Calculated properties

crystal  case  theory  remark  Bader effective charge of the P being attacked [e]  Bader charge q(O) of the leaving atom [e]  Bader charge of the nitrogen from the molecule [e]  Bader charge on the transferred H atom [e]
PSG with a cation fraction P/(P + Si) of 1/9 (model Si32P4O74)  reaction P-O + NH3 → P-NH2 + H-O of one molecule with one P-O bond, single site picked for low TS energy, d(P–O) = 1.58 Å, attacked P coordination 4 O, leaving O coordination 2 P, ∠P–O–P = 132°, results for the product  r2SCAN+rVV10  the glass is a bond-switching model  3.70  -1.45  -1.65  0.69